DFT results

MgCl2/ZrS2 bilayer was studied in r2SCAN+rVV10 with HSE06 band edges, where its CBO (MgCl2 relative to ZrS2) equals 3.28 eV.
a ScGe(001)/AlGaN2(010) [wurtzite (10-10)] stack was studied in r2SCAN+rVV10, where its shortest film–substrate distance equals 2.10 Å and its interfacial dipole equals -0.397 eV.
an ErAs(100)/PaAs(100) stack was studied in r2SCAN+rVV10, where its work per unit area to separate the interface into two free surfaces equals 2.21 J/m2, its shortest film–substrate distance equals 2.85 Å and its interfacial contact potential equals 0.791 eV.
a LaSb(100)/BPO4(100) stack was studied in r2SCAN+rVV10 (remark: this method failed a lab check: work of separation), where its work per unit area to separate the interface into two free surfaces equals 0.255 J/m2.
Within r2SCAN+rVV10, the Zn(0001)–Ta-terminated Ta2N(0001) (ε-Fe2N structure) interface is found to have a reversible work per unit area to separate the interface into two free surfaces of 3.30 J/m2, an adhesion work (no more than twice the surface energy of the metal) of 1.15 J/m2, a contact angle of 0 degrees and an interfacial distance of 1.97 Å.
Within DD-r2SCANH with spin-orbit coupling, Cu2GaAlS4 (I-4) is found to have a calculated E_g of 2.83 eV.
an Ag2SO4(011)/CuGaSe2(110) stack was studied in r2SCAN+rVV10, where its work per unit area to separate the interface into two free surfaces equals 0.919 J/m2, its shortest film–substrate distance equals 1.94 Å and its interfacial dipole equals -0.289 eV.
a TiSi2(010) (Cmcm)/hexagonal CdS(11-20) stack was studied in r2SCAN+rVV10 (remark: this method failed a lab check: work of separation), where its work per unit area to separate the interface into two free surfaces equals 1.54 J/m2.
Within DFT-r2SCAN, MgN5Ti4 (I4/m, tetragonal) is found to have a G of 204 GPa and a Young's modulus of 490 GPa.
Within DFT-r2SCAN, FeB-type titanium monoboride is found to have a magnetic moment of 0.00 μ_B/atom.
Ba2Ga3Ge (Fmmm, orthorhombic) was studied in DFT-r2SCAN, where its magnetic moment equals 0.00 μ_B/atom.
the Ba0.5Pb0.5SnO3/SrZrO3 interface, (001) orientation, at the in-plane lattice constant of SrZrO3 was studied in a dielectric-dependent hybrid + spin-orbit coupling, where its VBO (Ba0.5Pb0.5SnO3 relative to SrZrO3) equals 0.366 eV, its calculated energy gap of Ba0.5Pb0.5SnO3 equals 3.02 eV and its calculated energy gap of SrZrO3 equals 5.93 eV.
F-43m ScNiSb(110) on Fm-3m K2Se(110) was studied in r2SCAN+rVV10, where its work per unit area to separate the interface into two free surfaces equals 0.906 J/m2, its shortest film–substrate distance equals 2.43 Å and its interfacial dipole equals 2.45 eV.
the Ba3Pt–amorphous ZrO2 interface was studied in DFT-r2SCAN (remark: a learned potential made the glass; this method failed a lab check: effective work function on HfO₂), where its effective workfunction Φ_eff equals 3.54 eV.
the SrHg(110)/cubic LaAlO3(110) interface was studied in r2SCAN+rVV10 with HSE06 band edges (remark: this method failed a lab check: a barrier's change between two metals on one substrate), where its Schottky barrier Φ_n equals 0.438 eV and its Schottky barrier Φ_p equals 4.43 eV.
the β-(Al0.75Ga0.25)2O3/β-(In0.125Ga0.875)2O3 interface, (010) orientation, at the in-plane lattice constant of β-Al0.25Ga1.75O3 was studied in a dielectric-dependent hybrid + spin-orbit coupling, where its CBO (β-(In0.125Ga0.875)2O3 relative to β-(Al0.75Ga0.25)2O3) equals -1.72 eV, its calculated energy gap of β-(Al0.75Ga0.25)2O3 equals 6.71 eV and its calculated energy gap of β-(In0.125Ga0.875)2O3 equals 4.88 eV.
a HfB2(10-11)/Au(100) stack, fit 2 was studied in r2SCAN+rVV10, where its work per unit area to separate the interface into two free surfaces equals 3.09 J/m2, its shortest film–substrate distance equals 2.15 Å and its interfacial contact potential equals -0.780 eV.
Within r2SCAN+rVV10, a ZrS3(001)/Ge(110) stack, fit 2 is found to have a work per unit area to separate the interface into two free surfaces of 0.584 J/m2, a shortest film–substrate distance of 2.20 Å and an interfacial dipole of 0.787 eV.
Within HSE06 + spin-orbit coupling, the InAlP (In fraction 0.875)/MgS interface, (110) orientation, at the in-plane lattice constant of In0.25Ga0.75As (remark: this method failed a lab check: barrier for electrons) is found to have a CBO (MgS relative to In0.875Al0.125P) of 0.550 eV.
Fm-3m PbS(100) on P4/nmm SrHCl(001) was studied in r2SCAN+rVV10 with HSE06 band edges, where its VBO (PbS relative to SrHCl) equals 2.19 eV and its CBO (PbS relative to SrHCl) equals -2.41 eV.
a trigonal SiO2(10-10)/BaSiN2(010) stack was studied in r2SCAN+rVV10, where its shortest film–substrate distance equals 2.53 Å.
Pm-3n Nb3Sn(111) on P-3m1 SrZn2As2(0001) was studied in r2SCAN+rVV10 with HSE06 band edges (remark: this method failed a lab check: a barrier's change between two metals on one substrate), where its Schottky barrier Φ_n equals 0.690 eV and its Schottky barrier Φ_p equals 0.397 eV.
the ZnCdS (Zn fraction 0.25)/GaAs interface, (110) orientation, at the in-plane lattice constant of Ge was studied in HSE06 + spin-orbit coupling, where its VBO (Zn0.25Cd0.75S relative to GaAs) equals -1.41 eV, its calculated energy gap of Zn0.25Cd0.75S equals 2.29 eV and its calculated energy gap of GaAs equals 1.31 eV.
Within r2SCAN+rVV10 with HSE06 band edges, MgB7(010) grown on CuGaSe2(101) is found to have a VBO (MgB7 relative to CuGaSe2) of -0.548 eV and a CBO (MgB7 relative to CuGaSe2) of 0.241 eV.
Amm2 BaTiO3(100) on P-4m2 AlInP2(001) [zincblende (100)], fit 3 was studied in r2SCAN+rVV10, where its work per unit area to separate the interface into two free surfaces equals 1.24 J/m2, its shortest film–substrate distance equals 2.11 Å and its interfacial dipole equals 0.287 eV.
Within r2SCAN+rVV10, a Zn3P2(100)/DyNiSb(110) stack is found to have a work per unit area to separate the interface into two free surfaces of 1.77 J/m2, a shortest film–substrate distance of 2.29 Å and an interfacial dipole of 1.14 eV.
the Cu(111)–Y2SiO5(001) (X2 oxyorthosilicate structure) interface was studied in r2SCAN+rVV10, where its interfacial distance equals 2.15 Å.
Within r2SCAN with HSE06 band edges, Ca3Al on amorphous SiO2 (remark: a learned potential made the glass; doubtful) is found to have a Schottky barrier Φ_p of 6.34 eV.
CaAl4O7(100) grown on GaAs(100) was studied in r2SCAN+rVV10 with HSE06 band edges, where its VBO (CaAl4O7 relative to GaAs) equals -3.19 eV and its CBO (CaAl4O7 relative to GaAs) equals 1.39 eV.
Within r2SCAN+rVV10 with HSE06 band edges, P-3m1 MgI2(0001) on Fd-3m Si(111) is found to have a VBO (MgI2 relative to Si) of -1.91 eV and a CBO (MgI2 relative to Si) of 1.12 eV.
Within DFT-r2SCAN, the AlSb(110)/Sc interface is found to have an energy per unit interface area of -1.19 J/m2.
Within r2SCAN+rVV10, Pm-3m TmMg(110) on F-43m ZnS(110) (remark: this method failed a lab check: work of separation) is found to have a work per unit area to separate the interface into two free surfaces of 2.03 J/m2.